Simulation summary

MnFe2F8 (space group I-42m), (101) surface, 8.7 Å film by r²SCAN (remark: not the ground state) -> ionization potential 7.60 eV
Cu2PS4 (space group I-42m), (101) surface, 13.8 Å film by PBEsol+D3(BJ) (remark: doubtful: it includes the strain energy of another functional's geometry) -> E_surf 0.63 J m⁻²